DFT results

According to harmonic transition-state theory on optB88-vdW//rev-vdW-DF2, the reaction NH2NH* → NHNH* + H* on Pt(111) (remark: the same calculation in rev-vdW-DF2 missed its lab check on barriers) has a log10 of the forward rate coefficient in s⁻¹ at 200 °C of 4.7, a log10 of the forward rate coefficient in s⁻¹ at 300 °C of 6.2, a log10 of the forward rate coefficient in s⁻¹ at 400 °C of 7.3 and a log10 of the reverse rate constant in s⁻¹ at 300 °C, per site at unit coverages of 7.7.
According to harmonic transition-state theory on r2SCAN+rVV10//rev-vdW-DF2, the reaction CH2NH2* → CH2* + NH2* on Si-terminated Mo5Si3(110) (remark: the same calculation in rev-vdW-DF2 missed its lab check on barriers) has a log10 of the forward rate coefficient in s⁻¹ at 200 °C of 2.1, a log10 of the forward rate coefficient in s⁻¹ at 300 °C of 4.0, a log10 of the forward rate coefficient in s⁻¹ at 400 °C of 5.4 and a log10 of the reverse rate constant in s⁻¹ at 300 °C, per site at unit coverages of -5.6.
According to harmonic transition-state theory on r2SCAN+rVV10//rev-vdW-DF2, *MoOCl₃ → *MoOCl₂ + *Cl on Mo(110) predosed with chlorine to 8.0 atoms nm⁻² (cell cross-section 1.12 nm^2) (remark: the same calculation in rev-vdW-DF2 missed its lab check on clean surfaces' barriers; the layer rearranges into a higher form than its reference, and a lower one may exist; the barrier may be too high, as the path starts above the reactants' lowest state; may be too fast, as any rise to the separated fragments isn't counted) has a log10 of the forward rate coefficient in s⁻¹ at 200 °C of 4.1, a log10 of the forward rate coefficient in s⁻¹ at 300 °C of 5.7 and a log10 of the forward rate coefficient in s⁻¹ at 400 °C of 6.9.
According to harmonic transition-state theory on RPBE//rev-vdW-DF2, the reaction Ni(acac)2* → Ni(acac)* + acac* on Ni/Si-terminated NiSi(111) precovered with 2.6 H per nm² (1.54 nm² cell, acac: acetylacetonate) (remark: the layer rearranges into a higher form than its reference, and a lower one may exist; the path may rise further; only an estimate, as no saddle converged; may be too fast, as any rise to the separated fragments isn't counted; DFT didn't follow the whole path; the reactant is unbound in this method, so this means little) has a log10 of the forward rate coefficient in s⁻¹ at 200 °C of 2.7, a log10 of the forward rate coefficient in s⁻¹ at 300 °C of 4.2 and a log10 of the forward rate coefficient in s⁻¹ at 400 °C of 5.3.
At the harmonic transition-state theory on r2SCAN+rVV10//rev-vdW-DF2 level, the reaction Cu(P(CH3)3)(acac)* → Cu(P(CH3)3)* + acac* on Al-terminated θ-CuAl2(001) precovered with 8.2 O per nm² (1.83 nm² cell, acac: acetylacetonate) (remark: the same calculation in rev-vdW-DF2 missed its lab check on clean surfaces' barriers; the surface itself rearranges; the layer rearranges into a lower form than its reference; it may split as it lands; the layer has a lower arrangement that the search missed; the saddle has no imaginary mode on a rigid slab; counts from the reactant's rearranged layer; the search may have missed a lower arrangement of the layer; the saddle is mainly another motion than the bond's breaking) shows a log10 of the forward rate coefficient in s⁻¹ at 200 °C of 10.8, a log10 of the forward rate coefficient in s⁻¹ at 300 °C of 11.1 and a log10 of the forward rate coefficient in s⁻¹ at 400 °C of 11.3.
At the harmonic transition-state theory on optB88-vdW//rev-vdW-DF2 level, the reaction RhCp(CO)2* + O* → Rh(cyclo[CCHCHCHCH])(CO)2* + OH* on Rh(211) precovered with 7.9 O per nm² (1.78 nm² cell) (remark: the same calculation in rev-vdW-DF2 missed its lab check on clean surfaces' barriers; the layer rearranges into a higher form than its reference, and a lower one may exist; an adsorbate's ring lies on the surface, and has nearly left its metal; the barrier may be too high, as the path starts above the reactants' lowest state; may be too fast, as any rise to the separated fragments isn't counted) shows a log10 of the forward rate constant in s⁻¹ at 200 °C, per site at unit coverages of -3.3, a log10 of the forward rate constant in s⁻¹ at 300 °C, per site at unit coverages of -0.4 and a log10 of the forward rate constant in s⁻¹ at 400 °C, per site at unit coverages of 1.7.
According to harmonic transition-state theory on rev-vdW-DF2, the reaction Al(acac)(CH3)* → Al(acac)* + CH3* on Al/Ru-terminated RuAl(110) (acac: acetylacetonate) (remark: this method missed its lab check on barriers) has a log10 of the forward rate coefficient in s⁻¹ at 200 °C of 8.4, a log10 of the forward rate coefficient in s⁻¹ at 300 °C of 9.5, a log10 of the forward rate coefficient in s⁻¹ at 400 °C of 10.4 and a log10 of the reverse rate constant in s⁻¹ at 300 °C, per site at unit coverages of 12.0.
According to harmonic transition-state theory on r2SCAN+rVV10//rev-vdW-DF2, *RuCl₂(CO)₃ → *RuCl(CO)₃ + *Cl on Ru(0001) predosed with chlorine to 3.9 atoms nm⁻² (cell cross-section 1.02 nm^2) (remark: the same calculation in rev-vdW-DF2 missed its lab check on clean surfaces' barriers; the layer rearranges into a higher form than its reference, and a lower one may exist; may be too fast, as any rise to the separated fragments isn't counted) has a log10 of the forward rate coefficient in s⁻¹ at 200 °C of 9.9, a log10 of the forward rate coefficient in s⁻¹ at 300 °C of 10.2 and a log10 of the forward rate coefficient in s⁻¹ at 400 °C of 10.5.
According to harmonic transition-state theory on RPBE//rev-vdW-DF2, the reaction Ti(N(CH3)2)3(Cp)* → Ti(cyclo[CCHCHCHCH])(N(CH3)2)3* + H* on Si-terminated C54-TiSi2(111) precovered with 17.6 Ti per nm² (cell cross-section 1.82 nm^2) (remark: the program warned about an electronic state; an adsorbed state may be short-lived; may be too fast, as any rise to the separated fragments isn't counted) has a log10 of the forward rate coefficient in s⁻¹ at 200 °C of 12.8, a log10 of the forward rate coefficient in s⁻¹ at 300 °C of 13.0 and a log10 of the forward rate coefficient in s⁻¹ at 400 °C of 13.1.
According to harmonic transition-state theory on rev-vdW-DF2, the bond scission of adsorbed CH₃CNCH₃ that gives CH₃N* and CH₃C* on the Al-terminated (100) surface of NiAl (remark: this method missed its lab check on barriers) has a log10 of the forward rate coefficient in s⁻¹ at 200 °C of 4.6, a log10 of the forward rate coefficient in s⁻¹ at 300 °C of 6.2, a log10 of the forward rate coefficient in s⁻¹ at 400 °C of 7.4 and a log10 of the reverse rate constant in s⁻¹ at 300 °C, per site at unit coverages of 4.8.
According to harmonic transition-state theory on rev-vdW-DF2, the reaction SiH2I2* → SiH2I* + I* on Ni-terminated δ-Ni2Si(100) (axes b < a < c) precovered with 5.7 I per nm² (cell cross-section 1.05 nm^2) (remark: this method missed its lab check on clean surfaces' barriers; an adsorbed state may be short-lived; a lower path, on which other bonds change too, may exist) has a log10 of the forward rate coefficient in s⁻¹ at 200 °C of 3.1, a log10 of the forward rate coefficient in s⁻¹ at 300 °C of 4.8, a log10 of the forward rate coefficient in s⁻¹ at 400 °C of 5.9 and a log10 of the reverse rate constant in s⁻¹ at 300 °C, per site at unit coverages of 2.9.
According to harmonic transition-state theory on optB88-vdW//rev-vdW-DF2, Al(CH₃)₃_ad → Al(CH₃)₂_ad + CH₃_ad on F-precovered Al₃Ti(110) (Al-term., 15.0 F_ad/nm²) (cell cross-section 1.4 nm^2) (remark: the same calculation in rev-vdW-DF2 missed its lab check on clean surfaces' barriers; the surface itself rearranges; the layer has a lower arrangement that the search missed; the saddle has no imaginary mode on a rigid slab; may include a further rebuilding of the surface; the saddle is mainly another motion than the bond's breaking) has a log10 of the forward rate coefficient in s⁻¹ at 200 °C of 5.2, a log10 of the forward rate coefficient in s⁻¹ at 300 °C of 6.3 and a log10 of the forward rate coefficient in s⁻¹ at 400 °C of 7.0.
According to harmonic transition-state theory on RPBE//rev-vdW-DF2, the reaction H2* + Cl* → HCl* + H* on Si-terminated IrSi(011) (axes b < a < c) precovered with 8.9 Cl per nm² (cell cross-section 1.57 nm^2) has a log10 of the forward rate constant in s⁻¹ at 200 °C, per site at unit coverages of 5.7, a log10 of the forward rate constant in s⁻¹ at 300 °C, per site at unit coverages of 7.0, a log10 of the forward rate constant in s⁻¹ at 400 °C, per site at unit coverages of 7.8 and a log10 of the reverse rate constant in s⁻¹ at 300 °C, per site at unit coverages of -3.3.
According to harmonic transition-state theory on rev-vdW-DF2, the reaction Ni(CH3)Cl* + H* → NiCl* + CH4* on Al-terminated Ni2Al3(10-11) (remark: this method missed its lab check on barriers; the saddle is only one stage's, and another may be higher; DFT didn't follow the whole path) has a log10 of the forward rate constant in s⁻¹ at 200 °C, per site at unit coverages of 0.8, a log10 of the forward rate constant in s⁻¹ at 300 °C, per site at unit coverages of 2.9, a log10 of the forward rate constant in s⁻¹ at 400 °C, per site at unit coverages of 4.5 and a log10 of the reverse rate constant in s⁻¹ at 300 °C, per site at unit coverages of 2.2.
According to harmonic transition-state theory on r2SCAN+rVV10//rev-vdW-DF2, the reaction Ir(cod)(Cp)* → Ir(cyclo[CCH2CH2CHCHCH2CH2CH])(Cp)* + H* on Ir(111) precovered with 5.6 CO per nm² (1.61 nm² cell, cod: 1,5-cyclooctadiene) (remark: the same calculation in rev-vdW-DF2 missed its lab check on clean surfaces' barriers; may be too fast, as any rise to the separated fragments isn't counted) has a log10 of the forward rate coefficient in s⁻¹ at 200 °C of 7.7, a log10 of the forward rate coefficient in s⁻¹ at 300 °C of 8.7 and a log10 of the forward rate coefficient in s⁻¹ at 400 °C of 9.4.
At the harmonic transition-state theory on rev-vdW-DF2 level, the reaction TaHCp2* → TaH(Cp)* + (Cp)* on N-terminated ε-TaN(10-11) (remark: this method missed its lab check on barriers; an adsorbate's ring lies on the surface, and has nearly left its metal) shows a log10 of the forward rate coefficient in s⁻¹ at 200 °C of 6.9, a log10 of the forward rate coefficient in s⁻¹ at 300 °C of 8.0 and a log10 of the forward rate coefficient in s⁻¹ at 400 °C of 8.7.